Calculated properties

[LDA] ordered PbS0.5Se0.25Te0.25 [P2/m, No. 10]: calculated energy gap = 0.20 eV
[GFN1-xTB (tight binding)] ordered AlP0.75As0.25 [Pm, No. 6]: Debye temperature ΘD from the average sound velocity = 434.1 K
[PBEsol] AgCuO [Cmme, No. 67]: volumetric mass density = 7.088 g cm⁻³, average nearest-neighbor distance = 1.907 Å, cell parameter a = 5.932 Å, lattice parameter b = 7.559 Å, cell parameter along the c axis = 3.917 Å, average distance from the Ag site to its 2 nearest neighbors = 2.102 Å
[PET-MAD-S 1.6 (machine-learned potential)] Al3As2Sb [P3m1, No. 156], +1.5% strain along [0001], no Poisson relaxation (remark: without LO-TO splitting): ω_max(Γ) = 359 cm-1
[PBEsol] InAl5N5P [P3m1]: K0 = 153 GPa
[PBE0] FePdAs2Se2 [P21], at 7.5 GPa: calculated smallest direct gap = 2.058 eV
[PBE] MoS2, sheet: electron affinity = 4.33 eV
[PBE+D3(BJ)] ordered Hf0.5Ti0.5GeO4 [Pmm2, No. 25]: cell parameter a = 3.069 Å, lattice parameter b = 3.680 Å, cell parameter along the c axis = 11.88 Å, volumetric mass density = 6.184 g cm⁻³, average nearest-neighbor distance = 1.888 Å
[PBE+D3(BJ)] Hf4SSe6Te [P3m1]: cell parameter a = 3.709 Å, cell parameter along the c axis = 24.52 Å, volumetric mass density = 7.660 g cm⁻³, average nearest-neighbor distance = 2.660 Å, shortest Se nearest-neighbour distance = 2.640 Å, longest Se bond length in the first coordination shell = 2.682 Å
[MACE-MPA-0 (machine-learned potential)] TiZrCu [I4mm]: formation energy per atom = -0.11 eV/atom
[PET-OMAD-S (machine-learned potential)] LiAu2P2 [I4/mmm]: cell volume per atom = 17.7 Å³ per atom
[PET-OMat-S (machine-learned potential)] MnFePt3Ni3 [P-4m2, No. 115]: formation energy per atom = -0.24 eV/atom
[PBE] SnGe2Si2 [R3m], -3.6% biaxial strain in the (0001) plane (remark: doubtful: this method may have relaxed the cell to another structure than the given one): density of electronic states g(E) within roughly 0.2 eV on either side of the Fermi level = 0.366 states/eV per atom, strain energy = 25.75 meV per atom, mean in-plane stress σ∥ (positive = tensile) = -0.723 GPa
[PET-MAD-S 1.6+D3(BJ) (machine-learned potential)] WS2 (tungsten disulfide) [P63/mmc, No. 194]: Voigt–Reuss–Hill shear modulus = 45.98 GPa, modulus of elasticity (Hill average) = 113.4 GPa, second-order elastic constant C11 = 262.6 GPa, second-order elastic constant C12 = 72.18 GPa, second-order elastic constant C13 = 11.78 GPa, second-order elastic constant C33 = 69.90 GPa [experiment: WS2 (P63/mmc): Young's modulus 302.4 GPa (monolayer)]
[PBE] cubic K2PtBr6 [Fm-3m], +1.2% shear strain between [110] and [001]: strain energy = 0.099 meV per atom, shearing stress = 0.077 GPa
[GLLB-SC] GeSi2O6 [C222], -0.5% uniaxial strain along [100] (remark: doubtful): hole effective mass mh* harmonically averaged over directions = 3.585 m₀
[PBEsol] ZnGeSe2 [R-3m, No. 166]: formation energy per atom = -0.32 eV/atom
[PBE] RhCo3 [Cmmm, No. 65], +1.6% biaxial (010) strain at constant perpendicular cell length: net magnetization = 1.46 Bohr magnetons per atom
[PBEsol] ZrNF (zirconium nitride fluoride) [F-43m, No. 216], +1% strain applied along the [001] axis: volumetric mass density = 5.992 g cm⁻³, average nearest-neighbor distance = 2.236 Å, shortest F nearest-neighbour distance = 2.236 Å, longest F bond length in the first coordination shell = 2.236 Å, average transverse strain = -0.187 %
[SevenNet-0 (machine-learned potential)] YInSi2O7 [C2, No. 5]: cell volume per atom = 12.9 Å³ per atom
[PBE] RuPdGe2 [P21], -2.4% biaxial strain in the (001) plane (remark: doubtful): density of electronic states g(E) within roughly 0.2 eV on either side of the Fermi level = 0.182 states/eV per atom
[LDA] ordered Sc0.5In0.25Al0.25N [P2/m, No. 10], -1.5% biaxial (001) strain at constant perpendicular cell length: total (electronic + ionic) dielectric constant = 40.2
[PBE] LiGaGe-type lithium zinc antimonide: electron effective mass m* = 0.12 m₀
[PET-OMat-S (machine-learned potential)] Co2Ni2AlSi7 [Fmm2, No. 42] (remark: without LO-TO splitting): ω_max(Γ) = 392 cm-1